Crystal & Theory & Remark & Shortest distance to an Co atom at the most stable adsorption site [Å] & h$_{ad}$ at the global-minimum site (zero at the clean surface's outermost atom) [Å] & QTAIM (Bader) charge at the minimum-energy site [e] & Absolute Hirshfeld spin moment of the adatom at its most stable site [μB] \\
\hline
single adsorbed Co atom on Co(0001) with I coadsorbed at 0.25 ML & RPBE & the added element's arrangement is assumed & 2.30 & -0.45 & 0.28 & 1.93 \\